We ran HSE06 on a Ca dopant on a Si site (Ca$_{\mathrm{Si}}$) in beta-N$_{4}$Si$_{3}$ (remark: this charge state isn't settled) and found that its d$_{NN}$(Ca–N) at q = -1 is 2.22 Å, its off-center distance of the Ca dopant, charge state -1 is 2.10 Å, its d$_{NN}$(Ca–N) at q = -2 is 2.11 Å and its off-center distance of the Ca dopant, charge state -2 is 0.19 Å.